First-principles data

## titanium disilicide, film, in (010) orientation,, about 8 Å thick, with Al for the outermost Si
DFT (LDA) results
mean distance to the closest neighbouring atom: 2.487 angstrom
distance between the outermost atomic planes: 7.334 angstrom
dNN between a substituted site and the rest of the film: 2.525 angstrom

## RuGe2 [Fm-3m], (111) surface plane, 6.8 Å film
DFT-PBEsol results
mean distance to the closest neighbouring atom: 2.478 angstrom
slab thickness between the outermost nuclei: 4.770 angstrom
minimum distance between any two atoms: 2.469 angstrom

## PdAu, (11-20) film, about 7 Å thick ({110} on the underlying cubic axes), with Pt for the outermost Pd
DFT-PBE results
mean distance to the closest neighbouring atom: 2.743 angstrom
distance between the outermost atomic planes: 5.755 angstrom
dNN between a substituted site and the rest of the film: 2.660 angstrom

## CsFe2As2 [I4/mmm], (101) surface, 7.2 Å film
DFT-PBEsol results
mean distance to the closest neighbouring atom: 2.551 angstrom
slab thickness between the outermost nuclei: 6.139 angstrom
minimum distance between any two atoms: 2.273 angstrom

## FeLiN [P63mc], (11-20) surface plane, 5.9 Å film
DFT-PBEsol results
remark: doubtful
mean distance to the closest neighbouring atom: 1.823 angstrom
slab thickness between the outermost nuclei: 4.855 angstrom
minimum distance between any two atoms: 1.705 angstrom

## Li4C2PN3 [Amm2], (110) surface plane, 8.0 Å film
DFT-PBEsol results
mean distance to the closest neighbouring atom: 1.590 angstrom
slab thickness between the outermost nuclei: 6.646 angstrom
minimum distance between any two atoms: 1.218 angstrom

## ordered Hg0.5Zn0.5S [P3m1], (11-20) surface plane, 8.0 Å film
DFT-PBE results
mean distance to the closest neighbouring atom: 2.363 angstrom
slab thickness between the outermost nuclei: 6.689 angstrom
minimum distance between any two atoms: 2.278 angstrom

## MgZnBr4 [P2/m], sheet, 2 layers
PBE+D3(BJ) results
mean distance to the closest neighbouring atom: 2.640 angstrom
distance between the outermost atomic planes: 9.306 angstrom
avg. interlayer spacing: 6.274 angstrom